Calculated properties

r2SCAN+SOC run on Nb2WCo9 (P4/mmm), Mo substituting for Nb (Mo_{Nb}), site fraction 1/8 (remark: doubtful: it includes the strain energy of another functional's geometry) finished: substitution energy = 0.76 eV
SevenNet-0+D3(BJ) (machine-learned potential) run on KBrF4 (potassium tetrafluoridobromate(III)) (I4/mcm), Na substituting for K (Na_{K}), site fraction 1/4 finished: substitution energy = 0.56 eV